ordered Sr₀.₈₇₅Ca₀.₁₂₅Mg₀.₂₅Zn₀.₇₅ [Fmm2]
functional: WC
remark: doubtful: it includes the strain energy of another functional's geometry
formation enthalpy: -0.06 eV/atom

BaMg₂Ti₂O₇ [Cmm2]
functional: SevenNet-l3i5 (machine-learned potential)
formation enthalpy: -2.88 eV/atom

SnHg3Se4 [I-42m]
functional: PET-MAD-S 1.6 (machine-learned potential)
formation enthalpy: -0.20 eV/atom

CuAl₂Se₄ [I-42m]
functional: PET-OMat-S (machine-learned potential)
formation enthalpy: -0.63 eV/atom

Mo₇W₂Ir₃Pt₃Al₉ [P1]
functional: r²SCAN+SOC
remark: doubtful: it includes the strain energy of another functional's geometry
formation enthalpy: -0.24 eV/atom

Rb₄Au₂O [C2/m]
functional: r²SCAN+D3(BJ)
formation enthalpy: -0.63 eV/atom

Ni₇Ru [P-6m2]
functional: DFT-PBEsol
formation enthalpy: 0.08 eV/atom

In₅Ga₂N₇ [I-4m2]
functional: DFT-PBEsol
formation enthalpy: -0.12 eV/atom

Sb₆SSe₃Te₅ [Cm]
functional: DFT (LDA)
remark: doubtful: it includes the strain energy of another functional's geometry
formation enthalpy: -0.16 eV/atom

ordered Ta₀.₂₅Nb₁.₇₅O₃ [R3]
functional: DFT-r2SCAN
formation enthalpy: -2.66 eV/atom

Ba₂Ca₂MnCoN₄ [Cm]
functional: DFT-r2SCAN
formation enthalpy: -0.76 eV/atom

NbVS₅ [P2₁/m], two-dimensional structure, 1 layer
functional: rVV10
formation enthalpy: -0.90 eV/atom

MnCo₄Te₆ [R-3]
functional: DFT-r2SCAN
remark: not the ground state; doubtful
formation enthalpy: -0.14 eV/atom

ordered Mg₀.₅Hg₀.₅Te [P3m1]
functional: DFT-HSE06
formation enthalpy: -0.65 eV/atom

ScWN₃ [P2₁/m]
functional: DFT (LDA)
remark: doubtful: it includes the strain energy of another functional's geometry
formation enthalpy: -1.25 eV/atom

Sr₄PbS₅ [I4/mmm]
functional: DFT-r2SCAN
formation enthalpy: -2.13 eV/atom

Co₂AlSi₂ [P-3m1]
functional: SevenNet-l3i5 (machine-learned potential)
formation enthalpy: -0.57 eV/atom

Au₂Ag₇PdSn₂ [Cm]
functional: MACE-MPA-0 (machine-learned potential)
formation enthalpy: -0.06 eV/atom

LuAlF₆ [Fm-3m]
functional: PBEsol+D3(BJ)
formation enthalpy: -3.96 eV/atom

FeMn₂Pd₂Ni₃ [P2/m]
functional: MACE-MPA-0 (machine-learned potential)
remark: not the ground state
formation enthalpy: -0.03 eV/atom

VGeO₄ [I4₁md]
functional: TM
remark: doubtful: it includes the strain energy of another functional's geometry
formation enthalpy: -2.12 eV/atom

ordered CdS₀.₇₅Se₀.₂₅ [Pmn2₁]
functional: r²SCAN+SOC
remark: doubtful: it includes the strain energy of another functional's geometry
formation enthalpy: -0.81 eV/atom

Ba₆Au₂Al [Fmmm]
functional: r²SCAN+SOC
remark: doubtful: it includes the strain energy of another functional's geometry
formation enthalpy: -0.40 eV/atom

Y₂Rh₃Cu [R-3m]
functional: TM
remark: doubtful: it includes the strain energy of another functional's geometry
formation enthalpy: -0.59 eV/atom